Holes in NbSeBr3 [P2/c] was studied in HSE06 + spin-orbit coupling, where its highest power factor over relaxation time (300 K) equals 5.0 ×10¹⁰ W/(m K² s), its highest power factor over relaxation time (600 K) equals 7.5 ×10¹⁰ W/(m K² s) and its highest power factor over relaxation time (900 K) equals 7.1 ×10¹⁰ W/(m K² s). Within r2SCAN, MnRh2S4 [Fd-3m, No. 227] (remark: without LO-TO splitting) is found to have a highest zone-center phonon frequency of 375 cm-1. La2SiO4(CO3) [P-1, No. 2] (calculated at 300 K) was studied in r2SCAN, where its frequency below which heat is carried (50%) equals 53 cm-1 and its frequency below which heat is carried (90%) equals 238 cm-1. Within r2SCAN, TlDyP2Se6 [P21, No. 4] is found to have a band edge's slope at 300 K (valence edge at a fixed lattice) of 0.31 meV/K, a band edge's zero point shift (valence edge at a fixed lattice) of 44 meV and a band edge's shift at 300 K (valence edge at a fixed lattice) of 117 meV. Cs2AgNbS4 [Fddd, No. 70] was studied in r2SCAN+rVV10, where its mean on site force constant (Cs) equals 27 N/m, its mean on site force constant (Ag) equals 68 N/m, its mean on site force constant (Nb) equals 410 N/m and its mean on site force constant (S) equals 126 N/m. Within r2SCAN+rVV10, Cs3Sr2USe6 [C2/m, No. 12] (calculated at 600 K) is found to have a lattice thermal conductivity (a) of 0.76 W/(m K), a lattice thermal conductivity (b) of 0.69 W/(m K) and a lattice thermal conductivity (c) of 0.63 W/(m K). Within r2SCAN, Tb2O2S [P-3m1, No. 164] (remark: without LO-TO splitting) is found to have a highest zone-center phonon frequency of 468 cm-1. Electrons in AgBi2RhO6 [R3, No. 146] was studied in r2SCAN + spin-orbit coupling (remark: The undoped crystal's own electrons and holes change the coefficient by 10 μV/K or more up to 10¹⁹ per cm³ at 300 K, up to 10²⁰ at 600 K and up to 10²⁰ at 900 K, and the second set's often at heavier doping and lower temperature too. Those values hang on the gap, and on giving electrons and holes the same relaxation time. r2SCAN usually makes a gap too narrow. HSE06 gives these bands a gap of 0.86 eV), where its Seebeck coefficient at 300 K (doping 1e+18 per cm³) equals -296 μV/K, its Seebeck coefficient at 300 K (doping 1e+19 per cm³) equals -370 μV/K, its Seebeck coefficient at 300 K (doping 1e+20 per cm³) equals -193 μV/K and its Seebeck coefficient at 300 K (doping 1e+21 per cm³) equals -63 μV/K.